Simulation summary

Crystal & System & Functional & Remark & Result \\
\hline
the reaction CH3CH(CH3)OH* → CH3C(CH3)OH* + H* on Ru(0001) precovered with 1.9 (MeCp) per nm² & 1.59 nm² cell & rev-vdW-DF2 & this method missed its lab check on clean surfaces' barriers & activation barrier from the adsorbed reactant 0.94 eV \\
Al2O3(0001) (α phase, hydroxylated, terminal OH: 5.1 nm⁻², bridging OH: 5.1 nm⁻²) & C atom (in C3H9Si; bonded to 3 H and Si; one of 3 alike) of reacted SiMe3Cl (split into C3H9Si (on O) and Cl (on Al)), coverage 0.73 per nm² & HSE06 ΔSCF on r2SCAN+rVV10 geometries & its lab check passed, but had no case like this; other products may be lower & core-level C 1s binding energy (from the vacuum level of the adsorbate-free surface, calibrated to one measured line) 290.52 eV \\